Calculated properties

With DFT-r2SCAN, we obtain for VMn2B4 in Immm a theoretical density of 5.93 g/cc, an E$_{compound}$ − E$_{competing}$ phases of -13 meV atom⁻¹, an energy of cohesion of 5.74 eV/atom and a N(E$_F$) of 0.25 per eV per atom.
Calculations on hexagonal YZnGa in #194 with DFT-r2SCAN yield a theoretical density of 6.17 g/cc, an E$_{compound}$ − E$_{competing}$ phases of 24 meV atom⁻¹, an energy of cohesion of 3.46 eV/atom and a N(E$_F$) of 0.39 per eV per atom.